First-principles data

We ran DFT-LDA on the (001) surface of Na4OBr2 in I4/mmm (7.3 Å film) and found that its electron affinity is 2.34 eV.

We ran revPBE on PdPtSi2 in Pmn21 and found that its density of states within about 0.2 eV of the Fermi level is 0.273 states/eV per atom.

We ran DFT-LDA on In3Al3P2Sb4 in P3m1 (remark: doubtful: it includes the strain energy of another functional's geometry) and found that its energy of formation is -0.12 eV per atom.

When tetragonal ordered Hf0.5Ti0.5O2 in I41/a, tetragonal is calculated with MS2 (remark: doubtful: it includes the strain energy of another functional's geometry), the energy of mixing from HfO2 and TiO2 in the P42/nmc structure is -48.42 meV/atom.